Computed values

Within r2SCAN+rVV10, W₆PCl₁₇ (#44) is found to have a unit cell dimension a of 6.759 Å, a b of 15.75 Å and a lattice parameter c of 10.07 Å. Within DFT-HSE06, K₂NaLi₃Ni₂O₄ (#21) is found to have an E_form of -1.31 eV per atom. Within DFT-HSE06, a neutral P-on-B antisite in InBPAs (Pmm2) (32-atom cell) is found to have a density of states N(E) averaged over approximately E_F ± 0.4 eV of 0.051 states/eV per atom. Nb substituting for Ta in TaIrCo (P63/mmc) (16.7% Nb) was studied in DFT-r2SCAN, where its density of states N(E) averaged over approximately E_F ± 0.4 eV equals 0.645 states/eV per atom. Within DFT-HSE06, a neutral Cu vacancy in Ba2AuCu (Pmc21) (32-atom cell, from the pure elements) (remark: doubtful: it includes the strain energy of another functional's geometry) is found to have a formation enthalpy of 0.18 eV. A (110) surface slab of TiNb (around 14 angstroms thick, outermost niobium swapped out for zinc) was studied in DFT (LDA), where its density of states N(E) averaged over approximately E_F ± 0.2 eV equals 1.527 states/eV per atom. a (11-20)-oriented ordered In₀.₅Ga₀.₅O surface (#166) (slab thickness = 4.5 Å) was studied in r2SCAN+D3(BJ)-ATM (remark: doubtful), where its work function φ equals 4.31 eV. a (100)-oriented PdAuAgIn surface (#119) (slab thickness = 4.2 Å) was studied in r2SCAN+SOC, where its work function φ equals 4.45 eV.